Simulation summary

Compound, Space group, Case, Functional, Remark, Result
beta-N4Si3, P63/m, B_Si–P_Si, r²SCAN, some electrons of B_Si–P_Si(-4) may be the host's own; B_Si–P_Si(-4) may not be converged, metastable ε(4−/3−) − Ev 5.02 eV
rock-salt MgO, -, N_O–Na_Mg, HSE06, -, metastable ε(2+/3+) − Ev 0.92 eV; metastable Ec − ε(2+/3+) 5.62 eV; metastable ε(1+/2+) − Ev 0.83 eV; metastable Ec − ε(1+/2+) 5.71 eV; metastable ε(0/1+) − Ev 0.68 eV; metastable Ec − ε(0/1+) 5.86 eV
cubic O3Y2, -, V_Y–H_i, r²SCAN, the host may rearrange around v_Y–H_i(+1), metastable ε(0/1+) − Ev 0.85 eV
α-quartz O2Si, -, Hf_Si–V_O, HSE06, -, metastable ε(0/1+) − Ev 2.52 eV; metastable Ec − ε(0/1+) 5.26 eV